Simulation summary

orthorhombic Y₂HfO₅ (No. 63) | DFT (r2SCAN) | volume 15.5 Å³ per atom
trigonal Hf₅N₄ (No. 164) | DFT (r2SCAN) | net moment 0.00 μB per atom
tetragonal ZnGaAlS₄ (No. 82) | DFT (r2SCAN) | mean electron mass 0.29 electron masses
MgZnO2 (I-42d) | DFT (r2SCAN) | shear modulus 45 GPa | Young's modulus 123 GPa
cubic LiRu₂Si (No. 225) | linear response in r²SCAN | electron-phonon coupling λ 0.771
Mg2TiIn4 (I4/mmm) | DFT (r2SCAN) | shear modulus 36 GPa | Young's modulus 90 GPa
rhombohedral Ga₃VO₇ (No. 160) | r²SCAN, of the electrons alone, at long wavelengths | birefringence 0.002 | refractive index 1.970
α-manganese molybdate | r²SCAN+U, with HSE06's ε∞ | static permittivity 8.5 [experiment: static permittivity 8.5 (ceramic, microwave frequency)]